At the LDA (VWN) level, TaO (No. 129) (fixed VO cell) shows a density of states within about 0.2 eV of the Fermi level of 0.365 states/eV per atom and a mean Fermi velocity of 6.878 10⁵ m/s.

At the r2SCAN level, LaPdMnGe₂ (No. 119) (-1% isotropic strain within the (110) plane) shows a density of states within about 0.2 eV of the Fermi level of 0.315 states/eV per atom, a spin polarisation near the Fermi level of 13.32 %, a largest spin moment on one atom of 3.957 μB, an energy relative to the unstrained cell of 2.028 meV/atom and a mean in-plane stress, positive in tension of -1.707 GPa.

At the HSE06 level, SrCuAsF (No. 129) (applied [100]–[001] shear of +1.12%) shows a density of states within about 0.2 eV of the Fermi level of 0.296 states/eV per atom, an energy relative to the unstrained cell of 0.283 meV/atom and a shear stress of 0.442 GPa.

At the r2SCAN level, Y₄ZrAl₅ (No. 123) shows a density of states within about 0.2 eV of the Fermi level of 0.534 states/eV per atom.